Simulation summary

At the HSE06 on r²SCAN geometries level, an O atom (bonded to 3 In and 1 Ga; 2.67 Å from the defect) at an O vacancy holding one H (charge +1; as H on metal; the missing O was bonded to 4 In; nearest metals In at 2.2 Å, In at 2.2 Å, In at 2.4 Å, In at 2.6 Å and In at 3.6 Å) in amorphous In-Ga oxide (In:Ga = 2:1) (remark: such values missed their lab check; a learned potential made the glass) shows a ¹⁷O quadrupolar coupling constant C_Q of 3.04 MHz.
At the LAK on r²SCAN geometries level, an O atom (bonded to 1 In and 2 Ga; 2.64 Å from the defect) at an O vacancy holding one H (charge -1; as H on metal; the missing O was bonded to 1 In and 2 Ga; nearest metals Ga at 1.6 Å, In at 1.7 Å, Ga at 2.2 Å, Ga at 3.3 Å and In at 3.4 Å) in amorphous In-Ga mixed oxide with a molar In-to-Ga ratio of 1:5 (remark: such values missed their lab check; a learned potential made the glass; metals trap two of the electrons, and in HSE06 such forms are almost never as stable as charge +1; includes a lasting rearrangement of the glass) shows a ¹⁷O quadrupolar coupling constant C_Q of 5.56 MHz.
According to HSE06 on r²SCAN geometries, an O atom (bonded to 1 In, 1 Ga and 1 Zn; 2.56 Å from the defect) at an O vacancy holding two H (charge 0; as two H on metals; the missing O was bonded to 2 In and 1 Ga; nearest metals Ga at 1.8 Å, In at 2.1 Å, In at 2.5 Å, Ga at 3.0 Å and Zn at 3.0 Å) in amorphous indium gallium zinc oxide with an atomic ratio of In:Ga:Zn = 2:3:1 (remark: such values missed their lab check; a learned potential made the glass) has a ¹⁷O quadrupolar coupling constant C_Q of 5.70 MHz.
According to HSE06 on r²SCAN geometries, an O atom (bonded to 1 Ga and 2 Zn; to 2 Ga and 2 Zn without the defect; 2.74 Å from the defect) at an O vacancy holding one H (charge -1; as H on metal; the missing O was bonded to 1 In, 2 Ga and 1 Zn; nearest metals Ga at 1.6 Å, Ga at 1.6 Å, Zn at 2.1 Å, In at 2.1 Å and In at 3.7 Å) in amorphous indium gallium zinc oxide with an atomic ratio of In:Ga:Zn = 2:1:1 (remark: such values missed their lab check; a learned potential made the glass; it may ionize in a larger cell; metals trap two of the electrons, and in HSE06 such forms are almost never as stable as charge +1) has a ¹⁷O quadrupolar coupling constant C_Q of -4.32 MHz.